Simulation summary

Bi2Se2S (P2/m) was studied in DFT (PBEsol) (remark: doubtful: it includes the strain energy of another functional's geometry), where its enthalpy of mixing ΔH_mix from the R-3m end members Bi2S3 and Bi2Se3 equals 10.17 meV atom⁻¹.